wurtzite SiGe (space group P6_3mc, #186), Va_Ge⁰, cell size N_atoms = 48 | PBE (remark: doubtful) | net spin magnetization integrated over the cell 0.235 μ_B | maximum spin magnetic moment on a single atom 0.015 μ_B
KAuS (space group Cmcm, #63), P_S, sublattice concentration 1/8 | r2SCAN+rVV10 | net spin magnetization integrated over the cell 1 μ_B | maximum spin magnetic moment on a single atom 0.295 μ_B
Ge2Si3 (space group Cm, #8), Va_Ge⁰ (next to 4 Si), cell size N_atoms = 30 | LDA (remark: doubtful) | net spin magnetization integrated over the cell 0.316 μ_B | maximum spin magnetic moment on a single atom 0.078 μ_B
epsilon-InSe, In_Se⁰ (site 1 of 2), 32-atom simulation cell, -2% equibiaxial strain parallel to (0001) | PBE+D4 (remark: doubtful: the moment doesn't fit the electron count, so bands are partly filled on this k-mesh) | net spin magnetization integrated over the cell 0.556 μ_B | maximum spin magnetic moment on a single atom 0.146 μ_B
Cs2SnBrI5 (space group I4mm, #107), Nb_Sn, sublattice concentration 1/4 | r2SCAN | net spin magnetization integrated over the cell 0.973 μ_B | maximum spin magnetic moment on a single atom 0.651 μ_B
In3BAs4 (space group Pm, #6), Fe_In (site 2 of 3), 8.33% Fe-doped | PBE (remark: doubtful: the moment doesn't fit the electron count, so bands are partly filled on this k-mesh) | net spin magnetization integrated over the cell 3.742 μ_B | maximum spin magnetic moment on a single atom 3.003 μ_B
Sr2HfTiO6 (space group I4/m, #87), P_O (4-fold site), sublattice concentration 1/24 | optB88-vdW+U | net spin magnetization integrated over the cell 1.001 μ_B | maximum spin magnetic moment on a single atom 0.319 μ_B
rutile TiO2 (space group P4_2/mnm, #136), Bi_Ti, sublattice concentration 1/8 | PBE (remark: doubtful) | net spin magnetization integrated over the cell 0.500 μ_B | maximum spin magnetic moment on a single atom 0.126 μ_B
BiTeCl (space group P6_3mc, #186), Sb_Te, ε_biaxial = +4.5%, strain plane (0001) in the ordered-cell basis, Sb doping level 12.5% | PBE+D3(BJ) (remark: doubtful) | net spin magnetization integrated over the cell 0.228 μ_B | maximum spin magnetic moment on a single atom 0.072 μ_B
GaAlP2 (space group R3m, #160), Ga_P⁰ (next to 1 Al and 3 Ga), cell size N_atoms = 28 | PBEsol+D3(BJ) (remark: doubtful: the moment doesn't fit the electron count, so bands are partly filled on this k-mesh) | net spin magnetization integrated over the cell 1.771 μ_B | maximum spin magnetic moment on a single atom 0.201 μ_B
KAgO2 (space group Cmcm, #63), Sr_K, 25% Sr-doped | PBEsol (remark: doubtful: the moment doesn't fit the electron count, so bands are partly filled on this k-mesh) | net spin magnetization integrated over the cell 0.536 μ_B | maximum spin magnetic moment on a single atom 0.103 μ_B
WMoS4, Ga_W in a sheet, 25% Ga-doped | TPSS (remark: doubtful: the moment doesn't fit the electron count, so bands are partly filled on this k-mesh) | net spin magnetization integrated over the cell 0.556 μ_B | maximum spin magnetic moment on a single atom 0.117 μ_B
BiSb3SeTe5 (space group Cm, #8), Ti_Sb (site 3 of 3), sublattice concentration 1/9 | r2SCAN+D3(BJ) | net spin magnetization integrated over the cell 0.999 μ_B | maximum spin magnetic moment on a single atom 0.944 μ_B
CdZn5S5Se (space group P3m1), neutral Zn vacancy (site 1 of 5), 36-atom cell | vdW-DF-C09 (remark: doubtful: the moment doesn't fit the electron count, so bands are partly filled on this k-mesh) | net spin magnetization integrated over the cell 0.703 μ_B | maximum spin magnetic moment on a single atom 0.138 μ_B
Al2AsP (space group P3m1), neutral Al vacancy (next to 3 As and 1 P), 36-atom cell | PBEsol (remark: doubtful) | net spin magnetization integrated over the cell 0.248 μ_B | maximum spin magnetic moment on a single atom 0.059 μ_B
In2Ga2AlAs5 (space group R3m), neutral Al-on-As antisite (next to 1 Al and 3 In), 40-atom cell | PBE (remark: doubtful) | net spin magnetization integrated over the cell 0.203 μ_B | maximum spin magnetic moment on a single atom 0.017 μ_B
tetragonal ZrO2, Ta_Zr, 25% Ta-doped | PBEsol (remark: doubtful: the moment doesn't fit the electron count, so bands are partly filled on this k-mesh) | net spin magnetization integrated over the cell 0.889 μ_B | maximum spin magnetic moment on a single atom 0.551 μ_B
CoCO3 (space group R-3c, #167), Va_Co⁰, cell size N_atoms = 40 | vdW-DF-C09 (remark: doubtful: the moment doesn't fit the electron count, so bands are partly filled on this k-mesh) | net spin magnetization integrated over the cell 3.416 μ_B | maximum spin magnetic moment on a single atom 2.637 μ_B
Al2NP (space group R3m, #160), C_P, sublattice concentration 1/7 | PBE (remark: doubtful: the moment doesn't fit the electron count, so bands are partly filled on this k-mesh) | net spin magnetization integrated over the cell 0.553 μ_B | maximum spin magnetic moment on a single atom 0.044 μ_B
MgZn4SSe4 (space group R3m), Bi substituting for Zn (site 2 of 4), 1 in 12 | PBE | net spin magnetization integrated over the cell 1 μ_B | maximum spin magnetic moment on a single atom 0.412 μ_B
Bi2FeAlO6 (space group R3), Ru substituting for Fe, 1 in 4 | PBEsol (remark: not the ground state) | net spin magnetization integrated over the cell 16 μ_B | maximum spin magnetic moment on a single atom 3.901 μ_B
Sn3SSe5, Sb_Se (site 3 of 5) in a sheet, sublattice concentration 1/15 | PBEsol (remark: doubtful) | net spin magnetization integrated over the cell 1 μ_B
GeSi3O8 (space group Cmmm), Ag substituting for Si (site 1 of 2), 1 in 6 | PBEsol (remark: doubtful) | net spin magnetization integrated over the cell 0.500 μ_B | maximum spin magnetic moment on a single atom 0.180 μ_B
β-Ge3N4, C_N (site 1 of 2), 6.25% C-doped | PBEsol+D3(BJ) | net spin magnetization integrated over the cell 1 μ_B | maximum spin magnetic moment on a single atom 0.375 μ_B